Simulation summary

HgLiAsO$_{4}$ (Cmcm)
functional: r²SCAN
ρ: 6.60 g/cm^3
decomposition energy (negative if stable): 49 meV/atom
E$_{coh}$: 3.66 eV per atom

NiCo$_{2}$V(111) slab (P4/mmm)
functional: r²SCAN
remark: on (111), next to Co and V
r2SCAN dissociative adsorption energy of H$_{2}$S (adjacent fragments): -2.10 eV

PbAuO2 (P-1), (100) surface
functional: band alignment in G0W0 (on r2SCAN's bands)
remark: about 0.4 eV less on a face of like energy
ΔE$_{c}$ relative to Si (G₀W₀, lowest-energy surface): 0.39 eV

NiVB(101) slab (Pnma), without spin polarization
functional: r²SCAN
specific surface energy: 3.59 J/m^2

Co$_{3}$Sc$_{2}$Si$_{5}$(001) slab (C2/c)
functional: BEEF-vdW, on RPBE's structures
O adsorption energy (BEEF-vdW): -1.27 eV
N adsorption energy (BEEF-vdW): -0.92 eV
E$_{ads}$(N) − E$_{ads}$(O) (BEEF-vdW): 0.36 eV

Ga$_{3}$Gd (P6$_{3}$/mmc)
functional: r²SCAN
lowest E$_{f}$ (antisite pair): 3.25 eV

Cu$_{2}$Hf (I4/mmm)
functional: r²SCAN
shear modulus μ: 44 GPa
Young's modulus (Y): 119 GPa

molybdenum triboride (R$\bar{3}$m)
functional: PBEsol
shear modulus μ: 232 GPa
Young's modulus (Y): 547 GPa

silver metagermanate (P2$_{1}$2$_{1}$2$_{1}$)
functional: HSE06
computed min. direct gap: 1.31 eV

TiSc$_{4}$N$_{4}$ (I4/m)
functional: r2SCAN+rVV10
formation energy: -1.95 eV per atom

AlCu$_{4}$Y(201) slab (Cmmm)
functional: r²SCAN
specific surface energy: 1.64 J/m^2

HoNi2Si3 (I4/mmm, no. 139), face: (1 1 4)
functional: a learned potential, on slabs that it relaxed and DFT didn't
area-weighted surface energy of the Wulff shape (MLIP-relaxed slabs, no DFT relaxation): 1.90 J/m^2
Wulff area fraction of the main facet family from slabs relaxed with a machine-learning potential but not with DFT: 58.8 %
Wulff shape flatness (MLIP-relaxed slabs, no DFT relaxation): 1
Wulff shape elongation (MLIP-relaxed slabs, no DFT relaxation): 1.11
sphericity Ψ of the Wulff construction from slabs optimized with a machine-learned interatomic potential and not with DFT: 0.94
relative area of the {114} form in the equilibrium morphology (slabs optimised with a machine-learning force field, not by DFT): 59 %